compound, symmetry, case, theory, remark, result
(10-10) LaCl3, -, "reaction La* + Cl* + Hacnac(g) → La(acnac)* + HCl(g) (acnac = 4-iminopent-2-en-2-olate) at a top La atom (originally bonded to 8 Cl), 1.96 nm² cell", r2SCAN+rVV10, not checked against measurements, reaction energy of the ligand's uptake 0.02 eV
"SiMe3(NMe2) adsorbed on AlN(10-10), with one OH on each top Al and one H on each top N", -, "coverage 1.08 per nm², intact", HSE06-D3//r2SCAN+rVV10, "not checked against measurements; the surface is metastable, as it has a lower form", adsorption energy (negative if bound) -0.78 eV
6-coordinate surface site on α-AlF3(01-12), -, "reaction Al* + F* + Zn(C2H5)2(g) → Al(C2H5)* + ZnF(C2H5)(g) at a top Al atom (originally bonded to 6 F), 1.92 nm² cell", rev-vdW-DF2//r2SCAN+rVV10, not checked against measurements, reaction energy of the ligand's uptake 0.78 eV
non-crystalline Ga-Zn oxide of metal composition Ga:Zn = 1:2, -, "O atom (of a hydroxyl; neighbours Zn at 1.99 Å (which has 4 O), Zn at 2.01 Å (4 O), Zn at 2.03 Å (5 O); H at 0.985 Å; 0.99 Å from the defect) at interstitial H (charge +1; as a hydroxyl; nearest metals Zn at 2.4 Å, Zn at 2.4 Å, Zn at 2.4 Å, Ga at 2.6 Å and Zn at 2.8 Å)", LAK with a full core hole on r2SCAN geometries, such values missed their lab check; a learned potential made the glass; includes a lasting rearrangement of the glass, shift of the onset of the O K-edge absorption (relative to the same atom without the defect) 1.82 eV; shift of the centroid of the O K-edge absorption (relative to the same atom without the defect) 1.21 eV
(CH3)2NNH2* → N(CH3)2* + NH2* on C2H5-precovered Ru(0001) (4.9 C2H5/nm²), -, 1.02 nm² cell, r2SCAN+rVV10//rev-vdW-DF2, "the same calculation in rev-vdW-DF2 missed its lab check on clean surfaces' barriers; the layer has a lower arrangement that the search missed; the barrier may be too high, as the path starts above the reactants' lowest state; the search may have missed a lower arrangement of the layer", "activation barrier from the adsorbed reactant 0.84 eV; energy of the transition state less that on the clean surface, both relative to the gas 1.37 eV"
C-type Y2O3, -, "interstitial gold (Au_i) diffusion, path: the lowest for long-range travel, charge -1", DFT-HSE06, a rival form or path lies close; not checked against measurements, lowest principal value of the saddle's elastic dipole less the ground state's orientation average (positive if it expands the crystal) -9.5 eV; middle principal value of the saddle's elastic dipole less the ground state's orientation average (positive if it expands the crystal) -3.9 eV; highest principal value of the saddle's elastic dipole less the ground state's orientation average (positive if it expands the crystal) 4.9 eV
non-crystalline In-Zn oxide of metal composition In:Zn = 1:5, -, "Zn atom (neighbours O at 1.92, 1.94 and 1.95 Å; H at 1.71 Å; nearest metal Zn at 2.92 Å; 1.71 Å from the defect) at interstitial H (charge -1; as H on metal; nearest metals Zn at 1.7 Å, Zn at 1.7 Å, Zn at 1.7 Å, Zn at 3.3 Å and Zn at 3.4 Å)", HSE06 on r2SCAN geometries, "such values missed their lab check; a learned potential made the glass; usually not the lowest form at this charge; the sign means little, as η is near 1", quadrupole coupling C_Q of ⁶⁷Zn 21.3 MHz; field-gradient asymmetry η 0.95
β-Si3N4(0001) with 6.0 Si-H and 6.0 NH per nm², -, "etch step (*N)2(*NH)SiH + HF(g) → (*N)2(*NH)SiF + H2(g) (HF replacing H), 1.50 nm² cell", transition-state theory on r2SCAN+rVV10, this method missed its lab check on barriers, "log10 of the rate of crossing the barrier in s⁻¹ (from the gas at 1 Torr, per free site, 25 °C) -15.4; log10 of the rate of crossing the barrier in s⁻¹ (from the gas at 1 Torr, per free site, 250 °C) -7.6; log10 of the rate of crossing the barrier in s⁻¹ (from the gas at 1 Torr, per free site, 600 °C) -3.4; log10 of the rate constant of crossing the barrier in s⁻¹ (from the adsorbed state, 25 °C) -13.5; log10 of the rate constant of crossing the barrier in s⁻¹ (from the adsorbed state, 250 °C) -2.3; log10 of the rate constant of crossing the barrier in s⁻¹ (from the adsorbed state, 600 °C) 3.6"
"(0001) surface of α-Al2O3, hydroxylated with 15.3 bridging OH per nm²", -, "reaction O-TiCl3* + H2O → O-TiCl2(OH)* + HCl (co-reactant's ligand exchange; following O-H* + TiCl4 → O-TiCl3* + HCl; the grafted Ti is bonded to one O and two OH of the surface), 1.37 nm² cell", r2SCAN+rVV10, not checked against measurements, "adsorption energy before reaction (negative if bound) -0.80 eV; reaction energy (from the separated reactants to the separated products) 0.22 eV; reaction energy (from the separated reactants to the adsorbed products, before desorption) -0.39 eV; desorption energy of the gaseous product 0.61 eV"
"MoF6(ads) → MoF5(ads) + F(ads) on MoSi2(112) (tetragonal, Si termination, I precoverage 4.8 nm⁻²)", -, 1.24 nm² cell, r2SCAN+rVV10//rev-vdW-DF2, "the same calculation in rev-vdW-DF2 missed its lab check on clean surfaces' barriers; the surface itself rearranges; the layer rearranges into a higher form than its reference, and a lower one may exist; a ligand has nearly left the adsorbed molecule", activation barrier from the adsorbed reactant 0.27 eV
bare MgO(100), -, "C atom (bonded to 3 H and N; one of 4 alike) of intact adsorbed SiMe2(NMe2)2, coverage 0.71 per nm²", HSE06 ΔSCF on r2SCAN+rVV10 geometries, "its lab check passed, but had no case like this", "core-level C 1s binding energy (from the vacuum level of the adsorbate-free surface, calibrated to one measured line) 290.69 eV"
gaseous TaCl4(acac), -, name: (acetylacetonato)tetrachlorotantalum, G0W0@ωB97X-D3(BJ)//ωB97X-D3(BJ), not checked against measurements, "binding energy of occupied level 1 (counted from the highest, with levels of like energy grouped) 9.8 eV; binding energy of occupied level 2 (counted from the highest, with levels of like energy grouped) 10.7 eV; binding energy of occupied level 3 (counted from the highest, with levels of like energy grouped) 10.9 eV; binding energy of occupied level 4 (counted from the highest, with levels of like energy grouped) 11.2 eV; binding energy of occupied level 5 (counted from the highest, with levels of like energy grouped) 11.3 eV; binding energy of occupied level 6 (counted from the highest, with levels of like energy grouped) 11.8 eV"
amorphous In-Ga-Zn oxide (In:Ga:Zn = 5:1:6), -, "O atom (bonded to 1 In, 1 Ga and 1 Zn at 1.82 to 2.16 Å), defect-free, quenched sample 6", r2SCAN with semicore states, such values missed their lab check; a learned potential made the glass, quadrupole coupling C_Q of ¹⁷O 3.10 MHz
"amorphous mixed oxide of indium, gallium and zinc in the atomic proportions 1:2:1", -, "Ga atom (bonded to 4 O; 3.64 Å from the defect) at an O vacancy (charge +2; the missing O was bonded to 1 In and 2 Ga; nearest metals Ga at 2.1 Å, Ga at 2.3 Å, In at 3.2 Å, In at 3.4 Å and Ga at 3.5 Å)", LAK on r2SCAN geometries, "such values missed their lab check; a learned potential made the glass; the structure isn't a minimum in HSE06; includes a lasting rearrangement of the glass; the sign means little, as η is near 1", quadrupole coupling C_Q of ⁷¹Ga 16.3 MHz
transition state for acid hydrolysis of the Ga-N bond of Ga(OH)F(H2O)-NHGa(OH)2(H2O) (a GaN cluster model) by H3O⁺ in water, -, "3 further explicit waters, etchant at 1 mol/L, hydrolysis; at this point: Ga-N breaks and H transfer", ωB97M-V/SMD//B3LYP-D4, -, Ga-N Wiberg bond order (bond to the leaving group) 0.12; intrinsic atomic orbital charge on the central Ga 1.42 e; intrinsic atomic orbital charge on the leaving N -0.99 e
amorphous SiO2 with a surface F coverage of 4.1 nm⁻², -, "etch step (*O)SiF3 + NF3(g) → *ONF2 + SiF4(g) (NF3 breaking the last Si-O back bond; once the site has reacted with 1 HF), at the Si that starts bonded to F at 1.56, F at 1.57, F at 1.57 and O at 1.61 Å, whose 1.61 Å bond breaks, 1.45 nm² cell", HSE06-D3(BJ)//r2SCAN+rVV10, "r2SCAN+rVV10 missed its lab check on barriers; a lower path may exist; one patch of a glass that a learned potential made; one site of one small amorphous model; the surface is metastable, as it has a lower form", "activation barrier (from the adsorbed state) 2.47 eV; transition-state energy (relative to the separated reactants) 2.35 eV; reverse barrier (from the adsorbed products) 2.74 eV; overall barrier (largest rise from any state to a later one, desorption included) 2.47 eV"
monoclinic HfO2, P21/c, "Sn on Hf's site next to Y on Hf's site, charge 0, spin 1/2, about C1 symmetry, nucleus: Hf with 7 O at 2.03 to 2.20 Å, 2.2 Å from the atom with the most spin", DD-PBE0 on HSE06 geometries, -, net spin on the atom (in its Voronoi cell) -0.006 electrons
"O-deficient, Pr-doped monoclinic Hf0.5Zr0.5O2 (P21/c), 6.25% of cation sites holding Pr and 1.56% of O sites empty for charge neutrality", -, "stress-free, one quasi-random Hf15Zr15Pr2O63 cell", DFT-HSE06, not checked against measurements; 4f levels left out, calculated band gap (counting any defect levels) 5.20 eV
"oxidation of the Ge-Ge bond of cluster-model germanium, GeH2(OH)-GeH3, by H2O2 with added NH3 in water", -, "3 further explicit waters, etchant at 1 mol/L, its parts already together, one-step oxidation", PBE0-D3(BJ)/SMD//B3LYP-D4, this method missed its lab check; ωB97M-V's barriers for Ge and SiGe are far above those from measured etch rates, "Gibbs energy barrier at 25 °C (largest rise from the reactants or any minimum reached first) 99.5 kJ/mol; log10 of the Eyring rate per bond in s⁻¹ (25 °C, 1 mol/L of preassociated etchant) -4.6"
product complex of the gas-phase silylation Ni(Me-amd)2 + Si2H6 → Ni(Me-amd)(SiH3) + SiH3N(C(CH3)(NCH3))(CH3), -, "singlet; Me-amd: N,N'-dimethylacetamidinate", ωB97M-V//ωB97X-D3(BJ), not checked against measurements, enthalpy at 298 K relative to the separated reactants -79.8 kJ/mol
non-crystalline Ga-Zn oxide of metal composition Ga:Zn = 5:1, -, "O atom (bonded to 2 Ga and 1 Zn; 3.66 Å from the defect) at an O vacancy holding one H (charge -1; as H on metal; the missing O was bonded to 2 Ga and 1 Zn; nearest metals Ga at 1.4 Å, Ga at 1.8 Å, Zn at 2.8 Å, Ga at 3.2 Å and Ga at 3.3 Å)", DFT-r2SCAN, such values missed their lab check; a learned potential made the glass; metals trap two of the electrons, quadrupole coupling C_Q of ¹⁷O 6.18 MHz; field-gradient asymmetry η 0.35
MoOCl4 adsorbed on Mo(110) precovered with 10.7 CO per nm², -, 1.12 nm² cell, rev-vdW-DF2, this method missed its lab check on clean surfaces; a pose with a barely broken bond is lower; an adsorbed state may be short-lived; it may split as it lands, adsorption energy (negative if bound) -0.34 eV
MoAl5, R-3c, V_Mo-O_i, PBEsol + defect scattering theory, not checked against measurements, residual resistivity in the dilute limit (averaged over directions) 105 μΩ cm per at.%
ordered GeSe0.75S0.25, P-1, "point defect Sb_S, an ordered alloy", DD-RSH-CAM, may be too deep; this method missed its lab check, transition level above valence band (0/-1) 0.37 eV; transition level below conduction band (0/-1) 1.04 eV
baddeleyite (ZrO2), -, "point defect Bi_Zr, net spin 1 μB at charge 0 and 0 μB at charge -1", HISS, one charge is never the lowest (negative U); this method missed its lab check, transition level above valence band (0/-1) 2.33 eV; transition level below conduction band (0/-1) 3.81 eV
second transition state in the aqueous cleavage of the Si-Si bond of SiF3-SiH2PH2 (a cluster model of phosphorus-doped silicon) by HF, -, "3 further explicit waters, etchant at 1 mol/L, associative path; at this point: Si-Si breaks and H transfer", ωB97M-V/SMD//B3LYP-D4, -, Si-Si Wiberg bond order (bond to the leaving group) 0.22; intrinsic atomic orbital charge on the central Si 1.99 e; intrinsic atomic orbital charge on the leaving Si -0.05 e
Hf0.5Zr0.5O2 with the monoclinic P21/c structure and dual cation substitution by Y (6.25%) and P (6.25%), -, "stress-free, one quasi-random Hf14Zr14Y2P2O64 cell", r2SCAN+rVV10, -, density 7.410 g/cm³; effective polar phonon frequency 343 cm-1
"clean Si(111)(2×2), adatom–rest-atom model", -, "C atom (bonded to 2 C and O) of intact adsorbed acetylacetone (enol), coverage 0.65 per nm²", r2SCAN ΔSCF on r2SCAN+rVV10 geometries, "the real surface's full reconstruction is left out; at best metastable, as a reacted form is lower; less sure, as electrons probably drifted into a level that the hole pulls down", "core-level C 1s binding energy (from the vacuum level of the adsorbate-free surface, calibrated to one measured line) 290.71 eV"
ordered Hf0.5Zr0.5O2, Pc, "Sr_Hf-N_O, polar orthorhombic phase, Hf and Zr in alternate (001) planes, charge -1, on the O site with 2 Hf at 2.12 to 2.24 Å and 2 Zr at 2.15 to 2.26 Å, atom: Hf with 6 O at 2.00 to 2.25 Å and 1 N at 2.12 Å, 2.1 Å from the defect", HSE06 ΔSCF on r2SCAN geometries, "such values missed their lab check, which had only other elements; the frozen core may make Hf's shifts 10 to 20% too large", core-level Hf 4f binding-energy shift (relative to the perfect crystal) -0.49 eV
O vacancy near the interface of HfO2/SiO2 on Si(001) (model 2), -, "1.1 Å into the amorphous HfO2 from interface 3, the second interface of SiO2 with HfO2, at a site bonded to 2 Hf + 1 Si", HISS, one site in one model; one charge is only metastable; includes a wider rearrangement of the stack; not converged with the cell's size; a lower structure may be missing; the same calculation in HSE06 missed its lab check, transition level above valence band of Si (+2/+1) 1.80 eV
"Si–N bond scission in aqueous Si(OH)3-N(CH3)SiH3, a molecular model of SiCN, by H2O with the aid of H3PO4", -, "3 further explicit waters, etchant at 1 mol/L, associative path", ωB97M-V/C-PCM//B3LYP-D4, this method missed its lab check; the change with temperature is unreliable; another of the molecules may react from a side branch more easily; ωB97M-V's Si-N barriers are far below those from measured etch rates, "log10 of the Eyring rate per bond in s⁻¹ (80 °C, 1 mol/L of etchant) 6.2; log10 of the Eyring rate per bond in s⁻¹ (160 °C, 1 mol/L of etchant) 5.5"
amorphous HfO2 on amorphous InGa3Zn2O8, -, "O vacancy with added N (charge +5; 0.3 Å into the amorphous HfO2 from the interface; nearest its centre are N at 0.0 Å, O at 1.2 Å and O at 1.3 Å) in a stack", PBEsol on HSE06 geometries, atoms' shifts narrowly missed their lab check; one small model of the interface; includes a wider rearrangement of the stack; atoms move off their sites, "initial-state O 1s binding-energy shift caused by the defect (one atom 3.5 Å from the defect's centre, the lower in value of 2 sorts there) 0.96 eV; initial-state O 1s binding-energy shift caused by the defect (one atom 3.5 Å from the defect's centre, the higher in value of 2 sorts there) 1.04 eV; initial-state O 1s binding-energy shift caused by the defect (one atom 3.6 Å from the defect's centre) 0.73 eV; initial-state Ga 2p binding-energy shift caused by the defect (one atom 3.6 Å from the defect's centre) 0.58 eV"